Computed values

At the HSE06 on r²SCAN geometries level, an In atom (neighbours O at 2.07, 2.10, 2.14 and 2.14 Å; nearest metal In at 3.15 Å; 4.55 Å from the defect) at an O vacancy (charge +1; the missing O was bonded to 2 Ga and 1 Zn; nearest metals Zn at 1.8 Å, Ga at 1.8 Å, Ga at 2.8 Å, Ga at 3.7 Å and In at 3.9 Å) in reduced-density amorphous InGaZnO$_4$ (ρ = 5.24 g cm⁻³) (remark: a learned potential made the glass; this form is never the stable one in HSE06) shows a s-projected atomic spin population (PAW sphere) of 0.004 electrons, a p-projected spin density integrated over the atomic PAW sphere of 0.002 electrons and a d-projected spin population within the atomic PAW sphere of 0.000 electrons.